- CrSeBr [#12], lattice fixed to that of CrTeBr: r2SCAN+rVV10 m_h* (harmonic average over directions) 2.301 m_e, maximum local spin moment 3.171 μ_B
- NbMo₂CrN₂ [#99], (001) biaxial strain, ε_∥ = +3%, ε_⊥ = 0: r2SCAN-L density of states N(E) averaged over approximately E_F ± 0.2 eV 0.461 states/eV per atom, degree of spin polarisation around E_F 14.32 %, maximum local spin moment 2.509 μ_B
- SiCl3 [R-3], -2.4% biaxial strain in the (0001) plane: HSE12 calculated minimum direct band gap 6.957 eV
- W₇Co₆ [#166], biaxial ε_∥ = +2.4%, (101̄0) plane: DFT-PBEsol density of states N(E) averaged over approximately E_F ± 0.4 eV 0.944 states/eV per atom, energy difference ΔE with respect to the unstrained lattice 22.68 meV atom⁻¹, ⟨σ_∥⟩ (tension positive) 11.78 GPa